Calculated properties

(NH4)2Mg3(SO4)3(OH)2·2H2O [Cmc21, No. 36]; r2SCAN+rVV10 shifted to the HSE06 gap; n (E ∥ a, λ = 589 nm): 1.58; refractive index for 589 nm light polarised parallel to the b-axis: 1.57; refractive index along the c axis at 589 nm: 1.57
Pt8Cu3B2 [C2/m, No. 12]; DFT-r2SCAN; platinum 5d occupation number per atom: 9.0; band center ε_5d − EF of occupied Pt states: -3.33 eV; copper 3d occupation number per atom: 9.7; band center ε_3d − EF of occupied Cu states: -2.53 eV; boron 2p occupation number per atom: 2.4; band center ε_2p − EF of occupied B states: -5.39 eV
KTP-type KCr(PO4)F; r2SCAN+U; electron band mass: 5.30 m_e
Ba2SnBi2 [Cmc21]; r2SCAN+rVV10; VBM-referenced center of mass of the occupied Bi 6s partial DOS: -10.67 eV; bismuth 6p occupation number per atom: 4.3; VBM-referenced center of mass of the occupied Bi 6p partial DOS: -1.89 eV
Pd2CuAl3 [P-3m1, No. 164]; DFT-r2SCAN; NN Pd–Al separation: 2.59 Å; NN Cu–Al separation: 2.61 Å
BaZnSi [P63/mmc]; DFT-r2SCAN; ε1 at 633 nm: 1.6; imaginary dielectric function ε2(633 nm): 12
Sc6PtGa5 [Cmmm, No. 65]; DFT-r2SCAN; density of states at the Fermi level: 0.48 per eV per atom
Ba2Pt3In5 [Ibam, No. 72]; DFT-r2SCAN; Fermi-level DOS including spin-orbit effects: 0.54 per eV per atom
HoPaSi2O8 [I-4m2]; r2SCAN shifted to the HSE06 gap; no(589 nm): 1.89; refractive index along the c axis at 589 nm: 1.96
Ca5As4P4 [C2/m]; DFT-r2SCAN; elastic constant C46: 10.4 GPa
SrMgPt2In [I-4m2, No. 119]; DFT-r2SCAN; formation energy per atom: -0.86 eV/atom
C10H11AuIN3 [P-1, No. 2]; r2SCAN+rVV10; NN C–H separation: 1.08 Å; NN C–N separation: 1.30 Å; distance between nearest carbon atoms: 1.39 Å; NN Au–C separation: 2.02 Å; NN Au–I separation: 2.58 Å
Mn2FeIr9 [P4/mmm, No. 123]; DFT-r2SCAN; magnitude of ms(Mn) with SOC: 3.43 μB; magnitude of ms(Fe) with SOC: 3.18 μB
Sc5Sn3Se [P63/mcm, No. 193]; DFT-r2SCAN; bare conduction-electron plasma energy Ep: 1.69 eV; lowest plasmon energy: 15.14 eV; absorptance averaged over the solar spectrum in the opaque limit: 51 %; daylight transmission at 10 nm thickness: 26 %; width of the photon-energy range with hyperbolic dispersion: 0.00 eV; absorptive part ε2 of the interband dielectric function averaged from 800 to 2500 nm: 26
Pt2AgZn2 [P4/mbm, No. 127]; DFT-r2SCAN; ε1 at 633 nm: -10; imaginary dielectric function ε2(633 nm): 13
LaAg2In2 [I4/mmm, No. 139]; DFT-r2SCAN; ε″ (interband, 0.5 eV): 42; ε″ (interband, 0.75 eV): 35; ε″ (interband, 1 eV): 23; ε″ (interband, 1.25 eV): 15; ε″ (interband, 1.5 eV): 14; ε″ (interband, 2 eV): 13
Am3Bi [P63/mmc]; r2SCAN+rVV10; distance between nearest americium atoms: 3.40 Å; NN Am–Bi separation: 3.45 Å
PbCrAsO6 [P312]; r2SCAN+U; ab-plane hole mass: 0.92 m_e; effective mass of holes in the c direction: 0.50 m_e
Ca2GaSnN [P21/m, No. 11]; DFT-r2SCAN; threshold photon energy ħω_ib for interband absorption: 1.09 eV; absorptance averaged over the solar spectrum in the opaque limit: 61 %; daylight transmission at 10 nm thickness: 37 %; width of the photon-energy range with hyperbolic dispersion: 0.04 eV; absorptive part ε2 of the interband dielectric function averaged from 800 to 2500 nm: 4.7
Li2Ca(CO3)2 [R-3, No. 148]; r2SCAN + SOC; SOC-induced valence-band spin splitting: 0.00 meV; valence-band spin-splitting constant: 0.00 eV Å; conduction-electron spin splitting: 0.00 meV; spin-splitting parameter α of the conduction band: 0.00 eV Å
C18H16O4 [P-1, No. 2]; r2SCAN+rVV10; electron effective mass mn* (density of states): 5.4 m_e; effective conduction band density of states (300 K): 3.2e+20 cm^-3; energy difference between the first and second conduction bands: 0.19 eV; m*_DOS,h: 15 m_e; hole effective density of states (Nv) at room temperature: 1.4e+21 cm^-3; E(VB) − E(VB−1): 0.28 eV
Hf3Zr3PtBi2 [P-62m]; DFT-r2SCAN; hafnium 5d occupation number per atom: 3.0; band center ε_5d − EF of occupied Hf states: -2.04 eV; zirconium 4d occupation number per atom: 3.2; band center ε_4d − EF of occupied Zr states: -1.70 eV; platinum 5d occupation number per atom: 8.7; band center ε_5d − EF of occupied Pt states: -4.55 eV
BaIr2Ga2 [I4/mmm]; DFT-r2SCAN; absorptive part ε2 of the interband dielectric function averaged from 800 to 2500 nm: 30
BaFeGa3 [Pm-3m, No. 221]; DFT-r2SCAN; ε″ (interband, 0.5 eV): 11; ε″ (interband, 0.75 eV): 9.2; ε″ (interband, 1 eV): 22; ε″ (interband, 1.25 eV): 18; ε″ (interband, 1.5 eV): 25; ε″ (interband, 2 eV): 26